DFT-r2SCAN predicts that Sr2MgMn2P2O2 (space group P-3m1) has a net magnetic moment μ of 0.00 μB per atom.

r2SCAN+rVV10 gives Mg1 Rb1 S3 Sc1 (space group Cmcm) a net magnetic moment μ of 0.00 μB per atom.

DFT-r2SCAN predicts that Nb1 Sn2 Ti1 (space group R-3m) has a net magnetic moment μ of 0.00 μB per atom.

DFT-r2SCAN gives Hf1 Zn3 (space group I4/mmm) a net magnetic moment μ of 0.00 μB per atom.

r2SCAN+rVV10 predicts that O4 Ru1 (space group C2/c) has a net magnetic moment μ of 0.00 μB per atom.

DFT-r2SCAN predicts that ordered Hg0.6Cd0.4Te (space group P3221) has a net magnetic moment μ of 0.00 μB per atom.

DFT-r2SCAN gives Ag1 Ga2 Pd1 (space group P21) a net magnetic moment μ of 0.00 μB per atom.

DFT-r2SCAN gives Ge1 Nb1 O6 Sc1 (space group P21/c) a net magnetic moment μ of 0.00 μB per atom.

DFT-PBEsol predicts that Cu2 Fe2 Mg2 P4 Sr1 (space group I4mm) has a net magnetic moment μ of 0.00 μB per atom.

DFT-r2SCAN gives Mo1 Nb1 Sn2 (space group P-3m1) a net magnetic moment μ of 0.00 μB per atom.

DFT-r2SCAN predicts that rock-salt ScAs (space group Fm-3m) has a net magnetic moment μ of 0.00 μB per atom.

DFT-PBEsol predicts that Be1 Co1 Cu1 (space group P4/mmm) (remark: the magnetic order is undecided) has a net magnetic moment μ of 0.12 μB per atom.

DFT-r2SCAN predicts that As1 Mn1 N1 Th1 (space group P4/nmm) has a net magnetic moment μ of 0.00 μB per atom.

DFT-r2SCAN predicts that As1 Pt4 S3 (space group P-42m) has a net magnetic moment μ of 0.00 μB per atom.

DFT-HSE06 predicts that Fe2 Ni1 O6 Si1 (space group P-1) has a net magnetic moment μ of 0.20 μB per atom.

DFT-r2SCAN predicts that Co2 Cr1 Si2 V1 (space group Pmn21) has a net magnetic moment μ of 0.00 μB per atom.